Formula; Space group; Case; Functional; Mean atomic volume [Å3/atom]
NbAlPb2O6; P4/mmm, no. 123; (001) plane strained biaxially by +1%; PET-OMAD-S+D3(BJ) (machine-learned potential); 12.1
PtNiGe2; Pmn21; +0.5% biaxial strain in the (001) plane; DFT-PBEsol; 14.8
ordered Hg0.5Zn0.5Se0.5Te0.5; P3m1, no. 156; (11-20) plane strained biaxially by -1.5%; DFT-PBEsol; 28.0
zinc-blende beryllium telluride; -; -; PET-MAD-S 1.6 (machine-learned potential); 22.7
Hf2PdH2; I4/mmm; +3% biaxial strain in the (001) plane; DFT-PBE; 12.8
Ti2ZrPb3O9; Cmm2, no. 35; at a pressure of 5 GPa; PET-OMAD-S (machine-learned potential); 12.7
ordered YIn0.5Ga0.5O3; P-6m2, no. 187; -; DFT-PBEsol; 13.2
ordered In0.75Ga0.25Te0.5Se0.5; F222, no. 22; uniaxially strained by +2% along [001]; WC; 28.8